DFT results

GGA-PBEsol predicts that diffusion of Cl in bulk bcc W (remark: the same calculation in r2SCAN missed its lab check) has an energy of the substitutional Cl above the most stable state of Cl there of 0.00 eV, an energy of the pair of substitutional Cl and a vacancy on W sites above the most stable state of Cl there of 1.97 eV and an energy of the Cl interstitial or interstitialcy above the most stable state of Cl there of 3.94 eV.

ωB97M-V//ωB97X-D3(BJ) predicts that gaseous SiH3CH2SiH2 (remark: not checked against measurements) has an adiabatic ionization energy (the cation is rearranged) of 6.51 eV.

LAK on r²SCAN geometries gives an O atom (bonded to 4 Ga at 1.93 to 2.16 Å) in amorphous In-Ga-Zn oxide (In:Ga:Zn = 1:4:1) (defect-free, quenched sample 2) (remark: such values missed their lab check; a learned potential made the glass) a quadrupole coupling C_Q of ¹⁷O of -2.81 MHz.

transition-state theory on HSE06-D3(BJ)//r²SCAN+rVV10 predicts that the reaction [C6H4N3]* + Ru(EtCp)2 → EtCp* + [C6H4N3]Ru(EtCp) (Ru(EtCp)2 = bis(ethylcyclopentadienyl)ruthenium) at a full inhibitor layer of benzotriazole (bound by benzotriazole + OH* → C6H4N3* + H2O; 2.1 per nm²), less one molecule per cell, on a-SiO2 (4.1 OH/nm²) (A = 1.45 nm², P = 10 Pa) (remark: not checked against measurements; from a constrained structure, not a true saddle; one patch of a glass that a learned potential made; the reference layer relaxed to a lower form; the slab has a lower form; with estimated vibrations) has a log10 of the rate constant of the reaction from the adsorbed state in s⁻¹ (250 °C) of -12.7.

r2SCAN meta-GGA gives polar orthorhombic (Pca21) Hf0.5Zr0.5O2 with Y on 6.25% of the cation sites and compensating vacancies on 1.56% of the O sites (stress-free, one quasi-random Hf15Zr15Y2O63 cell) a mean static permittivity (at fixed strain) of 23.6, a static permittivity along the long axis a (at fixed strain) of 20.4, a static permittivity along b (at fixed strain) of 25.0 and a static permittivity along the polar axis c (at fixed strain) of 25.4.

r2SCAN meta-GGA predicts that a Zn atom (bonded to 4 O; 3.24 Å from the defect) at an O vacancy (charge 0; the missing O was bonded to 2 In and 2 Zn; nearest metals In at 1.4 Å, Zn at 2.1 Å, In at 2.7 Å, Zn at 3.2 Å and Zn at 3.3 Å) in amorphous In-Zn mixed oxide with a molar In-to-Zn ratio of 1:3 (remark: not checked against measurements; a learned potential made the glass; includes a lasting rearrangement of the glass; with the core hole its sign may differ) has an initial-state Zn 1s binding-energy shift (relative to its element's mean in the defect-free film) of -0.04 eV and an initial-state Zn 1s binding-energy shift (relative to the same atom without the defect) of 0.09 eV.

r2SCAN meta-GGA gives wurtzite ZnO doped with Sc (4.17% of cation sites), charge-compensated by cation vacancies (2.08% of cation sites) (fully relaxed, single Zn45Sc2O48 SQS) a lattice constant a of 3.252 Å and a lattice constant c of 5.185 Å.

r²SCAN+rVV10 gives the reaction Zr* + F* + Al(CH3)3(g) → Zr(CH3)* + AlF(CH3)2(g) at the added Zr atom (originally bonded to 6 F) on β-ZrF4(100) with one additional formula unit of ZrF4 (surface area of 1.54 nm² per cell) (remark: not checked against measurements) a reaction energy of the ligand's uptake of 0.24 eV.

PBE0-D3(BJ) predicts that gaseous AgI has a dipole moment of 5.06 D, a HOMO energy of -6.82 eV, a computed HOMO-LUMO gap of 3.76 eV, a zero-point energy of 1.2 kJ/mol, a standard entropy at 298 K of 264 J/(mol K) and a harmonic wavenumber of the strongest infrared band of 201 cm-1.

PBEsol on HSE06 geometries gives the vanadium interstitial in silicon (Si) (charge 0, spin 5/2, about Td symmetry, nucleus: Si with 4 Si at 2.35 to 2.36 Å, 5.95 Å from the atom with the most spin, mean of 12 alike) (remark: the ground state is unsure; the isotropic part lacks core polarization) an isotropic ²⁹Si hyperfine coupling a of -4.24 MHz and an axial ²⁹Si hyperfine coupling b (A∥ = a + 2b) of -0.17 MHz.

scalar-relativistic PBE0 gives a two-atom system of uncharged Cl and Sr in free space (classical trajectories on the repulsive branch of the lowest potential curve found, at the stated c.m. energy) (remark: not checked against measurements) a momentum-transfer cross section (at 100 eV) of 4.25 Å², a momentum-transfer cross section (at 300 eV) of 2.47 Å², a momentum-transfer cross section (at 1000 eV) of 1.18 Å² and a momentum-transfer cross section (at 3000 eV) of 0.561 Å².

RPBE predicts that a 5-atom Au cluster on bare tetragonal W2N(001), of the β-Mo2N type (lowest form found, unreacted with the surface) (remark: the same calculation in r2SCAN+rVV10 missed its lab check; the surface is metastable, as it has a lower form) has a binding energy per atom against isolated adatoms (positive if bound) of -0.09 eV, an energy per atom relative to the bulk metal of -0.57 eV, a binding energy per atom against free atoms (positive if bound) of 3.02 eV and an energy to split into adsorbed clusters of 3 and 2 atoms of 1.24 eV.

r²SCAN+rVV10 predicts that the reaction Cu* + 2 HCl(g) + NH3(g) → CuCl2(NH3)(g) + H2(g) at the added Cu atom (originally bonded to 3 Cu) on Cu(111) carrying one adatom (surface area of 1.37 nm² per cell) (remark: not checked against measurements) has an overall reaction energy per atom removed of -0.81 eV.

CCSD(T)//PBE0-D3(BJ) predicts that the gas-phase reaction Si(OiPr)4 → SiH(OiPr)3 + Me2CO (remark: not checked against measurements) has a reaction enthalpy at 298 K of 179.4 kJ/mol.

r2SCAN meta-GGA gives wurtzite AlN doped with 50% Sc on the cation sites ((0001) layer, +2% biaxial strain, one quasi-random Al24Sc24N48 structure, lowest polarization-inversion path found with no constraint on the path, 48 formula units) (remark: not checked against measurements) a switching barrier of 17.7 meV per formula unit.

HSE06 at r²SCAN's lattice predicts that the hydrogen-fluorine pair (H_i–F_O) in hafnium silicate (HfSiO4) (I4_1/amd) (charge 0, C1 symmetry, local vibrational mode: the 3rd highest of 4, mostly of atoms other than the defect's H and F, in a phonon gap) (remark: its lab check passed, but had no case like this) has a harmonic wavenumber (96-site cell, one k-point) of 854 cm-1.

DFT-LDA gives zinc blende AlN co-doped with 4.17% Ca and 2.08% Ta on the cation sites (fully relaxed, single Al45Ca2TaN48 SQS) (remark: not checked against measurements) an energy relative to the wurtzite phase of 64.3 meV per formula unit.

binary-encounter-Bethe (BEB) theory on Hartree-Fock orbitals with an ωB97M-V threshold gives gaseous SnEtCl (name: chloro(ethyl)tin) (remark: not checked against measurements) a peak total electron-impact ionization cross section of 13.1 Å² and an electron energy at the peak of the ionization cross section of 64 eV.

DD-RSH-CAM predicts that aluminum on the hafnium site (Al_Hf) in ordered Hf0.5Zr0.5O2 (Cmmm) (remark: this method missed its lab check on levels) has an emission width at 300 K (electron capture at charge 0) of 0.82 eV.

optB88-vdW//rev-vdW-DF2 predicts that the reaction Ni(CH2CHCH2)* → Ni* + CH2CHCH2* on Ni-terminated δ-Ni2Si(100) (axes b < a < c) (remark: the same calculation in rev-vdW-DF2 missed its lab check; the saddle has no imaginary mode on a rigid slab) has an activation barrier from the adsorbed reactant of 0.20 eV.

PBE0-D3(BJ) on r²SCAN+rVV10 geometries gives the reaction Si-C + H2 → Si-H + H-C of one molecule with one Si-C bond in Si42C10O64 model of amorphous silicon oxycarbide containing 9 at.% carbon and no hydrogen (for a single site chosen for its low-energy transition state, bond length 2.05 Å, the Si under attack bound to 2 O and 2 C and the departing C to 4 Si, Si–C–Si angles to the bond 100°, 101° and 113°) (remark: the same calculation in r2SCAN+rVV10 missed its lab check on reaction energies; the glass is a bond-switching model) a reaction energy (from the free gas and the empty glass, negative if favourable) of -0.29 eV.

r²SCAN+rVV10 gives the removal of one surface atom as SH(g) on monolayer MoS2 with 5.7 × 10¹⁴ cm⁻² of adsorbed hydrogen (surface area of 1.40 nm² per cell) (remark: not checked against measurements; an upper bound; this coverage is unstable against its neighbours, or a lower structure was missed) a removal energy (at the easiest site found, with any ligands taken from the surface) of 0.48 eV.

RPBE//r²SCAN+rVV10 predicts that the removal of one surface atom as H2O(g) on surface-aminated monoclinic HfO2(001) with 3.8 × 10¹⁴ bridging NH2/cm² and 3.8 × 10¹⁴ bridging OH/cm², after adsorption of 1.9 × 10¹⁴ HCl/cm² (surface area of 1.05 nm² per cell) (remark: not checked against measurements; a rebuilt layer, which a real surface needn't reach; an upper bound; the starting surface has a lower form) has a removal energy (at the easiest site found, with any ligands taken from the surface) of 1.27 eV.

PBEsol ΔSCF on r²SCAN+rVV10 geometries predicts that a Cl atom (bonded to 3 Ru of the surface; one of 2 alike) of reacted GaCl3 (split into ClGa (on Ru) and 2 × Cl (on Ru)) on bare Ru(0001) slab (coverage 0.99 × 10¹⁴ cm⁻²) (remark: its lab check passed, but had no case like this; other products may be lower) has a core-level Cl 2p3/2 binding energy (from the Fermi level, calibrated to one measured line) of 198.96 eV.

r²SCAN+rVV10 predicts that one Mn atom on freestanding graphene with a single C vacancy surrounded by 3 substitutional N atoms in place of its rim atoms (at the energy maximum along the penetration reaction coordinate) (remark: the spin state depends on the k-mesh) has a Hirshfeld moment of Mn of 2.83 μB and a net spin moment of 2 μB.

ωB97M-V//ωB97X-D3(BJ) gives gaseous AlOCl (name: chlorooxoaluminium) (remark: not checked against measurements) a vertical ionization energy of 10.12 eV, an adiabatic ionization energy of 9.85 eV, a vertical electron affinity of 0.93 eV, an adiabatic electron affinity of 1.62 eV and an anion vertical detachment energy of 2.47 eV.

r²SCAN+rVV10 on rev-vdW-DF2 geometries predicts that an ordered monolayer of the thiol C4H10S (R-SH → RS* + H*, R = butyl, H* on a surface anion) on clean (001) surface of monoclinic WO3 (Γ = 3.69 molecules nm⁻², 2/cell) (remark: not checked against measurements; protons moved, so the layer isn't quite the equation's product) has a reaction energy per molecule (from the uncoated surface and the gas, negative if favourable) of -1.24 eV.

ωB97M-V//r²SCAN+rVV10 with a CCSD(T) cluster correction gives the reaction BH3(g) + H* → BH2* + H2(g) (exchange with a surface group; the two bonds swap partners) at a surface Si atom on H-terminated Si(001)-(2×1) with one subsurface C atom directly below the reaction site (A = 2.36 nm² per surface cell) (remark: not checked against measurements) a reaction energy (from the separated reactants to the separated products) of -0.07 eV, a reaction energy (from the separated reactants to the adsorbed products, before desorption) of -0.08 eV and a desorption energy of the gaseous product of 0.00 eV.

RPBE + Boltzmann transport gives nickel monosilicide (NiSi) (Pmmn) (with lattice parameters ordered a < b) (remark: the same calculation in r2SCAN missed its lab check) a phonon-limited resistivity at 673 K (along a) of 31.3 μΩ cm, a phonon-limited resistivity at 673 K (along b) of 29.9 μΩ cm, a phonon-limited resistivity at 673 K (along c) of 19.3 μΩ cm and a phonon-limited resistivity at 673 K (averaged over directions) of 25.6 μΩ cm.

detailed balance with unit sticking on RPBE//rev-vdW-DF2 gives IrF4 adsorbed on Ir(111) (remark: the same calculation in rev-vdW-DF2 missed its lab check on binding energies) a log10 of the desorption rate constant in s⁻¹ (200 °C) of 3.9, a log10 of the desorption rate constant in s⁻¹ (300 °C) of 6.1 and a log10 of the desorption rate constant in s⁻¹ (400 °C) of 7.7.

r²SCAN-D4//ωB97X-D3(BJ) predicts that the insertion MoO2F2(g) + SiH2(g) → MoO2(SiH2F)F(g) (remark: the same calculation in ωB97M-V missed its lab check on transition metals' reaction enthalpies; a species has a lower, rearranged form) has a reaction enthalpy at 298 K of -238.0 kJ/mol.

B3LYP-D4/C-PCM predicts that the aqueous cleavage of the Si-O bond of Si(CH3)(OH)2-OSiH3 (a cluster model of a low-k organosilicate) by water (helped by H3PO4) (3 further explicit waters, etchant at 1 mol/L, associative path) (remark: this method missed its lab check) has a Gibbs energy rise at 25 °C (between the two points that set ωB97M-V's barrier) of 96.8 kJ/mol.